Hf3ZrBN3 (space group Pm-3m) by r2SCAN meta-GGA => E_f -1.68 eV per atom
Sc3Ir (space group Immm) by r2SCAN meta-GGA => average net Bader charge per Sc atom 1.00 e, average net Bader charge per Ir atom -3.00 e
Ca2MnTaO6 (space group P-1) by r2SCAN+U => net spin moment 0.00 μB per atom
orthorhombic HfCuB (space group Cmcm) by r2SCAN meta-GGA => d_NN(B–B) 1.80 Å, d_NN(Cu–B) 2.41 Å, d_NN(Hf–B) 2.47 Å
orthorhombic Sr2CdAs2 (space group Cmc21) by HSE06 hybrid DFT => computed minimum vertical gap between the valence and conduction bands 1.25 eV, computed E_g (with SOC) 1.20 eV
K2Sc2PaSe6 (space group C2/m) by r2SCAN+rVV10 => net spin moment 0.09 μB per atom
monoclinic TlCuPSe3 (space group P21/c) by r2SCAN meta-GGA => energy above the convex hull 0.0 meV atom⁻¹, E_coh 3.14 eV per atom, density 5.78 g/cm3, formation energy with SOC -0.290 eV per atom
tetragonal Fe2NiPt (space group P4/mmm) by r2SCAN meta-GGA => bulk modulus B 201 GPa
trigonal BaLaAl2Ge2 (space group P-3m1) by r2SCAN meta-GGA => color coordinate L* 72, a* value 2, color parameter b* 3, chroma C* 3
orthorhombic Sr4TiRuO8 (space group Cmmm) by r2SCAN meta-GGA => site-averaged Ru spin moment (incl. induced contributions) 2 Bohr magnetons
Sr3Ni3Ga4 (space group R3m) by r2SCAN meta-GGA => resistivity–mean free path product along the worst axis 88.9 ×10⁻¹⁶ Ω m²
orthorhombic CrNiPt3 (space group Cmcm) by r2SCAN meta-GGA => N(E_F) 0.86 per eV per atom